{"formula": "near-interfacial Ga_i defect in an a-Al₂O₃/a-InGaZn₄O₇ stack", "case": "1.0 Å into the amorphous InGaZn4O7 from interface 1, bonded to 5 O at charge +3, bonded to 3 O + 1 Zn at charge +1", "xc": "HISS", "remark": "one site in one model; a metastable level in HSE06; includes a wider rearrangement of the stack; the defect moves or rebonds away from this site; the same calculation in HSE06 missed its lab check", "transition level above valence band of amorphous InGaZn4O7 (+2/+1) [eV]": 2.53}
{"formula": "(1̄11) facet of monoclinic HfO₂ hydroxylated to 2.3 terminal and 2.3 bridging OH sites per nm²", "case": "band of the bend of OH bonded to two Hf (the 4th highest in wavenumber of 5 such; one mode per cell) at the reacting site before the step O-H* + RuCp2 → O-Ru(C5H5)* + CpH, 1.3 nm² cell", "xc": "PBEsol", "remark": "not checked against measurements", "infrared intensity (per cell, field normal to the surface) [km/mol]": 65}
{"formula": "amorphous phase of In-Ga-Zn-O with 2:1:1 cation stoichiometry", "case": "O atom (bonded to 3 In and 1 Ga; 2.48 Å from the defect) at interstitial H (charge -1; as H on metal; nearest metals In at 1.8 Å, Ga at 1.9 Å, Ga at 2.7 Å, Ga at 3.2 Å and In at 3.2 Å)", "xc": "r2SCAN", "remark": "such values missed their lab check; a learned potential made the glass; the structure isn't a minimum in HSE06; usually not the lowest form at this charge; includes a lasting rearrangement of the glass", "quadrupole coupling C_Q of ¹⁷O [MHz]": 3.47, "field-gradient asymmetry η": 0.58}
{"formula": "interstitial H near the interface of HfSiO4 on Si(001)", "case": "7.9 Å into the Si from interface 2, the lower (001) face of Si against HfSiO4, bonded to 2 Si at charge +1, bonded to 1 Si at charge -1", "xc": "TASK", "remark": "one site in one model; a metastable level in HSE06; the same calculation in HSE06 missed its lab check", "transition level above valence band of Si (+1/0) [eV]": 0.62, "transition level above valence band of Si (0/-1) [eV]": 0.62}
{"formula": "hydrogen interstitial defect in amorphous In-Ga-Zn oxide of metal composition In:Ga:Zn = 2:1:2", "case": "161-atom sample no. 7", "xc": "r2SCAN + transition-state theory", "remark": "a learned potential made the glass; the activation energy is too high, to judge by measurements", "log10 of the diffusivity's Arrhenius prefactor in cm²/s (charge +1, 100 to 400 °C)": -1.0}
{"formula": "short-circuited TiN(111)/Pca2_1-Hf₀.₅Zr₀.₅O₂(001)/TiN(111) heterostructure with each electrode terminated by its Ti plane", "case": "8 cation planes thick, ordered alloy, rock-salt TiN strained to fit the film, abrupt single-domain model, polarization counted from cubic fluorite, with Pt in place of the metal of the electrode's first plane at its top interface, at the top electrode", "xc": "PBEsol on r2SCAN+rVV10 geometries", "remark": "the same calculation in r2SCAN+rVV10 missed its lab check; an electrode reconstructed; includes any change in the interface's bonding", "change in the electron barrier on polarization switching (pointing away from the electrode minus toward it) [eV]": -0.20}
{"formula": "conversion of aqueous [Zr(C₂O₄)(H₂O)₆]²⁺ to [Zr(C₂O₄)(OH)(H₂O)₄]⁺ and H⁺ accompanied by loss of one H₂O", "case": "ligand, in any protonation state: oxalate", "xc": "r2SCAN-D4/SMD//B3LYP-D4 with no outer waters and a literature proton hydration energy", "remark": "the same calculation in ωB97M-V/SMD missed its lab check; the method's mean absolute error on like measurements is 4.0 log units", "pKa at 25 °C": -4.5}
{"formula": "subsurface H migration toward the (100) surface of Rh", "case": "the most weakly bound atom of an adsorbed layer of 15.5 H atoms/nm² (9 per cell), with the others left on the surface, from its most stable site up to 2.15 Å deep to that on the surface, no tunneling", "xc": "RPBE + harmonic transition-state theory on rescaled rev-vdW-DF2 geometries and vibrations", "remark": "not checked against measurements", "log10 of the rate constant in s⁻¹ (200 °C)": 9.9, "log10 of the rate constant in s⁻¹ (300 °C)": 10.4, "log10 of the rate constant in s⁻¹ (400 °C)": 10.7}